Computed values

According to r²SCAN, CaCoGe2 [Cmcm] has a magnetic moment per atom of 0.00 μB per atom.

According to r²SCAN, Rb2MnBr6 [Fm-3m] has a magnetic moment per atom of 0.00 μB per atom.

According to r²SCAN, Nb5Sb4 [I4/m] has a magnetic moment per atom of 0.00 μB per atom.

At the r²SCAN level, RbCuCl3 [P4/mbm] shows a magnetic moment per atom of 0.00 μB per atom.

According to r²SCAN+U, KLaNiO3 [P4/mmm] (remark: the magnetic order is undecided) has a magnetic moment per atom of 0.00 μB per atom.

According to GGA-PBE, Zr2Al [I4/mmm] has a magnetic moment per atom of 0.00 μB per atom.

According to GGA-PBE, Sb2O3 [F-43m] has a magnetic moment per atom of 0.00 μB per atom.

According to r²SCAN, CsCu2Sc3Te6 [C2/m] has a magnetic moment per atom of 0.00 μB per atom.